Computed values

Within revTPSS, CaSnPbCl6 (space group P312) (+1.2% biaxial strain in the (0001) plane) is found to have an electron effective mass of 0.67 m_e. Ba1 O2 (space group Pnma, orthorhombic) (at 1.5 GPa) was studied in LAK (remark: doubtful), where its electron effective mass equals 1.79 m_e. Ge2N2O (space group Cmc21) (-1.2% biaxial strain in the (100) plane) was studied in DFT-LDA, where its electron effective mass equals 0.33 m_e. Within GLLB-SC, Ba3MgNb2O9 (space group P-3m1) is found to have an electron effective mass of 0.93 m_e. Within GGA-PBE, Ba1 O6 Sr1 Ti2 (space group P4/mmm, tetragonal) (+0.5% uniaxial strain along [001]) is found to have an electron effective mass of 0.60 m_e. Within vdW-DF, Al1 Nb1 O4 (space group P4̄m2, tetragonal) (at 20 GPa) (remark: doubtful) is found to have an electron effective mass of 0.76 m_e. Within DFT-LDA, ZrSnC2 (space group P-4m2) (remark: doubtful: the gap is so narrow that the bands may be inverted) is found to have an electron effective mass of 0.30 m_e. Within r²SCAN, In1 N6 Sc4 Y1 (space group Cm, monoclinic) (-4.5% uniaxial strain along [010]) is found to have an electron effective mass of 0.34 m_e. Al4 S3 Se3 (space group P2/m, monoclinic) (+1.5% uniaxial strain along [100]) was studied in PBE+D3(BJ), where its electron effective mass equals 0.29 m_e. Within r²SCAN, Cs2NaBiI6 (space group Fm-3m) is found to have an electron effective mass of 0.35 m_e. Ag2 O6 Sb1 Ta1 (space group R3̄, rhombohedral) (+1.8% shear strain between [1-100] and [0001]) was studied in GGA-PBEsol, where its electron effective mass equals 0.29 m_e. Hf2 La1 Na1 O6 (space group I4̄2m, tetragonal) was studied in GGA-PBEsol (remark: doubtful), where its electron effective mass equals 1.19 m_e. Al1 As2 Ga2 P1 (space group P3m1, trigonal) (+1.5% biaxial strain in the (11-20) plane, other dimensions held) was studied in r²SCAN, where its electron effective mass equals 0.08 m_e. Al1 Ga1 Mg1 Se4 (space group I4̄, tetragonal) (at 4 GPa) was studied in r²SCAN (remark: doubtful), where its electron effective mass equals 0.90 m_e. Within rev-vdW-DF2, B2 In1 N3 (space group Cmcm, orthorhombic) is found to have an electron effective mass of 0.43 m_e. Within r2SCAN+D3(BJ), Cl6 Cs2 Pb1 Sn1 (space group P4/mmm, tetragonal) is found to have an electron effective mass of 0.22 m_e. Within DFT-LDA, As1 Ga4 P2 Sb1 (space group Cm, monoclinic) (remark: doubtful: the gap is so narrow that the bands may be inverted) is found to have an electron effective mass of 0.06 m_e. Pt1 S4 Sn1 (space group P3m1, trigonal) (+1.6% biaxial strain in the (0001) plane, other dimensions held) was studied in DFT-LDA, where its electron effective mass equals 0.53 m_e. O2 S1 Se1 Sr2 (space group Cc, monoclinic) was studied in GGA-PBEsol, where its electron effective mass equals 0.74 m_e. Al2 In1 N3 (space group Cmc2₁, orthorhombic) (-2% biaxial strain in the (001) plane) was studied in GGA-PBE, where its electron effective mass equals 0.25 m_e. Br1 F3 (space group Cmc2₁, orthorhombic) (+0.5% biaxial strain in the (001) plane) was studied in r2SCAN+D3(BJ), where its electron effective mass equals 1.48 m_e. Cs4 Hg1 P2 (space group R3̄m, rhombohedral) was studied in rev-vdW-DF2, where its electron effective mass equals 0.28 m_e. Al1 B7 N8 (space group Cmm2, orthorhombic) (-1% uniaxial strain along [100]) was studied in GFN1-xTB (tight binding) (remark: doubtful), where its electron effective mass equals 1.19 m_e. Ge1 N4 Si2 (space group Pm, monoclinic) (+1.5% biaxial strain in the (100) plane, other dimensions held) was studied in GGA-PBEsol, where its electron effective mass equals 0.38 m_e.